baddeleyite-type TiO2 (P21/c); DFT-PBEsol; shortest distance from Ti to another atom: 1.866 Å